Calculated properties

| Compound | Symmetry | System | Method | Remark | Result |
|---|---|---|---|---|---|
| LiTiPtGa | F4̄3m | - | DFT-PBEsol | doubtful | directional harmonic mean hole mass ⟨1/mh*⟩⁻¹ 1.067 m0 |
| C₅Cl₃MnO₅Sn | P2₁/c | (001) in-plane biaxial strain of -2% | DFT-HSE06 | doubtful | directional harmonic mean hole mass ⟨1/mh*⟩⁻¹ 8.388 m0 |
| FePb₂C₆N₆ | P3̄ | - | rVV10 | doubtful | directional harmonic mean hole mass ⟨1/mh*⟩⁻¹ 1.952 m0 |
| C₁₆H₄Cl₄N₄ | P1̄ | (001) in-plane biaxial strain of +1% | rVV10 | doubtful | directional harmonic mean hole mass ⟨1/mh*⟩⁻¹ 1.346 m0 |
| delafossite CuInO₂ | R3̄m | shear strain of +1.5% between the [11̄00] and [112̄0] directions | DFT-r2SCAN | doubtful | directional harmonic mean hole mass ⟨1/mh*⟩⁻¹ 2.923 m0 |
| Au2HgSiSSe3 | Cm | - | r2SCAN-L | - | directional harmonic mean hole mass ⟨1/mh*⟩⁻¹ 0.508 m0; optical transition energy (median) 4.104 eV |
| GaBN2 | P-6m2 | at 3 GPa | HSE06+D3 | doubtful | directional harmonic mean hole mass ⟨1/mh*⟩⁻¹ 0.527 m0 |
| InAl₃O₆ | C2/m | - | DFT-PBEsol | doubtful | directional harmonic mean hole mass ⟨1/mh*⟩⁻¹ 1.360 m0 |